Simulation summary

compound & space group & system & method & remark & result \\
\hline
NiSi2 & Fm-3m & -1.5% biaxial strain in the (001) plane & PET-MAD-S 1.6 (machine-learned potential) & without LO-TO splitting & highest phonon wavenumber at q = 0 (without LO–TO splitting) 354 cm^-1 \\
barium nitridoborate & P2$_{1}$2$_{1}$2$_{1}$, no. 19 & (001) in-plane biaxial strain of +1.6% & DFT-PBEsol & doubtful & orientationally averaged effective hole mass (harmonic average) 4.549 m_0; energy relative to the unstrained structure 2.618 meV/atom \\
ordered HfS$_{1.25}$Te$_{0.75}$ & Pm, no. 6 & - & optB88-vdW & - & DOS within ~0.4 eV of E$_{F}$ 0.145 states/eV per atom \\
InBNP & P3m1, no. 156 & at 4 GPa & PBE0 & - & calculated minimum direct band gap 1.470 eV \\